Calculated properties

ZrFe6Ge6 (P6/mmm), +2.4% biaxial strain in the (11-20) plane | GGA-PBEsol | magnetic moment per atom: 0.71 μ_B/atom
cubic TaZrMo<sub>4</sub> (F-43m), at 10 GPa | GGA-PBEsol | DOS near E<sub>F</sub> (about ±0.2 eV): 0.653 states/eV per atom